DFT results

- CuHg in Pnma: r2SCAN calculated band gap E_g 0.00 eV
- TeO₂ (tellurium dioxide) in P2₁2₁2₁: G0W0 with spin-orbit coupling calculated band gap E_g 4.60 eV [expt.: TeO2 (P41212): optical gap 3.5 eV]